Calculated properties

According to DFT-r2SCAN, an O atom (bonded to 2 In and 1 Zn; 3.97 Å from the defect) at interstitial H (charge -1; as H on metal; nearest metals In at 1.8 Å, In at 1.9 Å, In at 2.1 Å, Zn at 3.1 Å and In at 3.4 Å) in a-In-Zn-O (cation ratio In:Zn = 5:1) (remark: such values missed their lab check; a learned potential made the glass; the structure isn't a minimum in HSE06; usually not the lowest form at this charge) has a quadrupole coupling C_Q of ¹⁷O of 5.15 MHz and a field-gradient asymmetry η of 0.57. According to r2SCAN+rVV10, the band of the C-H stretch of CH bonded to two C and O (one mode per cell) at the reacting site after the step O-AlMe(OiPr)* + H2O → O-Al(OH)(OiPr)* + CH4 (earlier: AlMe2(OiPr) monomer binds at O-H and loses Me as CH4) on a-InGaZnO4 (6.9 OH/nm²) (1.2 nm² surface cell) (remark: not checked against measurements; one small patch, and a learned potential made the glass; the product may have lower forms) has an infrared intensity (per cell, field normal to the surface) of 1.5 km/mol.